First-principles data

r2SCAN gives orthorhombic ZnPtO2 [Pmna] a magnetic moment per atom of 0.0 μB per atom. r2SCAN+rVV10 gives monoclinic TbSn3Bi5 [P2/m] (no spin) a ρ of 9.30 g/cm^3 and a total density of states (TDOS) at EF of 0.25 per eV per atom. r2SCAN predicts that orthorhombic BaZnPtTe3 [Pnma] has a ρ of 6.89 g/cm^3, a ΔE vs. competing phases of 108 meV atom⁻¹ and a cohesive energy of the solid of 3.61 eV per atom. spin-polarised G0W0@HSE06 (with r2SCAN+U's spin-orbit coupling added) gives triclinic Ag2MnCO2F6 [P-1] (start: HSE06) an Eg (HSE06+G0W0+SOC) of 6.14 eV, a CBM spin splitting (G0W0+SOC, HSE06 starting point) of 0.14 eV and a HSE06+G0W0+SOC energy of the lowest empty d level relative to the conduction band minimum of 0.00 eV. HSE06 gives Ra2SiO4 [C2/m] a theoretical Eg (direct) of 5.48 eV. r2SCAN predicts that tetragonal Ta2WNi9 [I4/mmm] has a heat of formation of -0.2 eV per atom. r2SCAN gives a (321)-oriented tetragonal Ca4MgPdSi2 surface [I4/mcm] a work function Φ of 3.2 eV. r2SCAN predicts that Ga2Si [P2/c] has a ρ of 4.72 g/cm^3, a ΔE vs. competing phases of 22 meV atom⁻¹, a cohesive energy of the solid of 3.43 eV per atom and a total density of states (TDOS) at EF of 0.11 per eV per atom. r2SCAN predicts that orthorhombic GeSi3 [C2221] has a ρ of 3.14 g/cm^3, a ΔE vs. competing phases of 6 meV atom⁻¹ and a cohesive energy of the solid of 4.47 eV per atom. r2SCAN predicts that trigonal BaWCu2 [P-3m1] has a ρ of 7.79 g/cm^3, a ΔE vs. competing phases of 67 meV atom⁻¹, a cohesive energy of the solid of 4.41 eV per atom and a total density of states (TDOS) at EF of 0.52 per eV per atom. r2SCAN+U+rVV10 gives rhombohedral CoSnF7 [R-3] a cell volume per atom of 12 Å³ per atom. r2SCAN gives trigonal Zr2AgB3 [P-3m1] a ρ of 7.04 g/cm^3, a ΔE vs. competing phases of 44 meV atom⁻¹, a cohesive energy of the solid of 6.24 eV per atom and a total density of states (TDOS) at EF of 0.26 per eV per atom. r2SCAN predicts that tetragonal Ti5Co8Rh2In5 [I4/m] has a maximum local magnetic moment of 1.42 μB, a saturation magnetic polarisation Js of 0.00 T, a spin polarization ratio at the Fermi energy (absolute value) of 0.00 % and an E(lowest non-FM order) − E(FM) of -37 meV per magnetic atom. r2SCAN predicts that rhombohedral Ra2Ag3Au6 [R-3c] (no spin) has a ρ of 12.41 g/cm^3, a cohesive energy of the solid of 3.35 eV per atom and a total density of states (TDOS) at EF of 0.272 per eV per atom. r2SCAN+rVV10 gives monoclinic Nb2Te3 [C2/m] a magnetic moment per atom of 0.0 μB per atom. r2SCAN predicts that tetragonal W2Si5 [I4/mmm] (no spin) has a ρ of 8.60 g/cm^3, a cohesive energy of the solid of 5.70 eV per atom and a total density of states (TDOS) at EF of 0.272 per eV per atom.